| Compound | System | Theory | Remark | Solute binding energy relative to a substitutional site in bulk Cu, negative if bound [eV] |
|---|---|---|---|---|
| Ag impurity in the (111) Σ7 twist grain boundary of FCC Cu | substituted for Cu where the boundary is most open, one solute atom per 1.16 nm² of grain boundary | r²SCAN | this method missed its lab check | -0.18 |